With HSE06, we obtain for a film with its surfaces parallel to the (10-10) planes of Ca3PtAl3Sn2 (film thickness ~12 Å, plane indexed on the ordered lattice, Sr replacing the outermost Ca atoms) an electronic density of states near the Fermi level (within about 0.2 eV) of 0.360 states/eV per atom. With r²SCAN, we obtain for a La4AgAl(110) slab (space group P4/mmm, #123) (10.9 Å thick film) a specific surface energy of 0.7 J m-2. With PBEsol, we obtain for a film with its surfaces parallel to the (001) planes of Ni8Ga2Sb (film thickness ~11 Å, plane indexed on the ordered lattice, Ru replacing the outermost Ni atoms) a WF of 4.5 eV. With rMS-RPBEl, we obtain for Sn substituting for Al in Co3Al2Si (space group P4/mmm) (1 in 8) an electronic density of states near the Fermi level (within about 0.4 eV) of 0.309 states/eV per atom, a spin polarization P close to the Fermi level of 49.90 %, a net magnetic moment of the simulation cell (spin only) of 6.638 Bohr magnetons and a largest atomic spin magnetic moment of 0.686 Bohr magnetons. Calculations on N-site S (site 1 of 2) in CoSb2-type iridium dinitride (1 of 32 replaced) with r²SCAN yield a theoretical largest energy gap near the Fermi level of 0.295 eV and a theoretical highest occupied to lowest unoccupied eigenvalue gap of 0.000 eV. With PBEsol+DMFT, we obtain for a Mn3Sn2(10-11) slab (space group R-3m, #166) (8.9 Å thick film) (remark: not the ground state) a largest long-lived d-shell local moment in the paramagnetic state of 1.818 Bohr magnetons and a largest equal-time local magnetic moment of any d shell of 2.631 Bohr magnetons. Calculations on WPd4 (space group I4/m) with r²SCAN yield an electronic density of states near the Fermi level (within about 0.4 eV) of 0.654 states/eV per atom. With r²SCAN, we obtain for Pt3Cu2 (space group R-3m, #166) an electronic density of states near the Fermi level (within about 0.4 eV) of 0.779 states/eV per atom.